Simulation summary

[rev-vdW-DF2] cyclo[CH2CH2CH2CHCH]* ⟶ cyclo[CH2CH2CHCHCH]* + H* on Mo3Si(110) with Si termination (remark: this method missed its lab check): energy barrier for the surface reaction from the adsorbed initial state = 0.77 eV, apparent activation barrier, referenced to the gas-phase reactant = -0.10 eV
[r²SCAN on HSE06 geometries] β-Si3N4 (space group P63/m), Ti on Si's site next to a vacancy of N, charge 0, spin 1/2, on the N site with 3 Si at a mean 1.73 Å, about Cs symmetry, nucleus: Si with 4 N at 1.70 to 1.75 Å, 2.96 Å from the atom with the most spin, mean of 2 alike: ∫(ρ↑ − ρ↓) dV over the atom's Voronoi cell = 0.003 electrons
[DFT (r2SCAN)] Cu atom inserted into amorphous Ta4N5, relaxation started from the biggest holes in the network, averaged over sites (remark: this method missed its lab check; a learned potential made the glass; the glass settled further at some sites; single hops understate the barrier to diffusion): energy barrier of the most facile single hop = 1.19 eV, E_sol at the saddle point of the easiest hop, referenced to bulk Cu = 2.18 eV
[DFT (PBEsol)] supported Rh_2 cluster on bare TiN(100), lowest-energy structure found, unreacted with the surface (remark: the same calculation in r2SCAN+rVV10 missed its lab check): cluster binding energy per atom vs. separated adatoms on the surface (positive = bound) = 0.37 eV, energy to remove one atom from the cluster as an isolated adatom = 0.73 eV, E/atom above the bulk metal = 1.78 eV, average binding energy per atom of the supported cluster, free-atom reference (positive = bound) = 4.89 eV
[PBEsol on HSE06 geometries] diamond cubic Si (space group Fd-3m), C on Si's site next to interstitial F, charge 0, spin 1/2, about Cs symmetry, nucleus: Si with 4 Si at 2.35 to 2.39 Å, 5.14 Å from the atom with the most spin (remark: this charge is never the stable one; probably depends on the cell's size): ∫(ρ↑ − ρ↓) dV over the atom's Voronoi cell = 0.018 electrons
[r²SCAN+rVV10//rev-vdW-DF2] dissociation of NH* into H* and N* on Si-terminated C49 TiSi2(021) (lattice parameters a < c < b) (remark: not checked against measurements): surface reaction energy ΔE, each adsorbate in its own cell = -0.13 eV
[ωB97M-V//ωB97X-D3(BJ)] gaseous BMeBr, name: bromo(methyl)boron: weight of B-centered 2p orbitals in the vertical-ionization hole orbital = 44 %, weight of B-centered 2s orbitals in the vertical-ionization hole orbital = 20 %, weight of Br-centered 4p orbitals in the vertical-ionization hole orbital = 17 %, weight of H-centered 1s orbitals in the vertical-ionization hole orbital = 6 %, fraction of the orbital vacated by vertical ionization not spanned by the occupied free-atom shells = 9 %, root-mean-square (RMS) radius of the orbital from which the electron is removed in vertical ionization = 1.6 angstrom
[PBEsol (partly with r²SCAN force constants) + T-matrix and Boltzmann transport] wurtzite GaN, interstitial zinc, defects of charge +2 at 1×10²⁰ cm⁻³, no scattering by free electrons or holes, mean over crystal directions (remark: the same calculation in r2SCAN missed its lab check on dopants that give free carriers; the defect's scattering is probably a little low): LTC at 300 K with the defect modelled as massless and altering only the interatomic force constants = 104 W m⁻¹ K⁻¹
[RPBE//rev-vdW-DF2] 1,3-cyclohexadiene dissociation (C6H8* → cyclo-CH2CHCHCHCHCH* + H*) on Ir(111), chd: 1,3-cyclohexadiene: energy barrier for the surface reaction from the adsorbed initial state = 0.56 eV, apparent activation barrier, referenced to the gas-phase reactant = -0.25 eV
[HSE06 at r²SCAN's lattice] α-quartz SiO2 (space group P3221), nitrogen–carbon defect pair (N_O–C_O), charge +1, C1 symmetry, local vibrational mode: the highest of 2, mainly a stretch of N-C (remark: its lab check passed, but had no case like this): harmonic wavenumber ν̃ = 1458 cm^-1
[r²SCAN+rVV10//rev-vdW-DF2] CCCCHO adsorbed on Ru(10-11) (remark: the same calculation in rev-vdW-DF2 missed its lab check): formation energy relative to CH4(g), H2O(g) and H2(g) = 4.87 eV
[optB88-vdW//rev-vdW-DF2] cleavage of cyclo[CH(SiI2)CHCHCHCH]* to give C5H5* and SiI2* over Si-terminated PtSi(011) (unit cell with b < a < c) (remark: not checked against measurements): surface reaction energy ΔE, each adsorbate in its own cell = 0.58 eV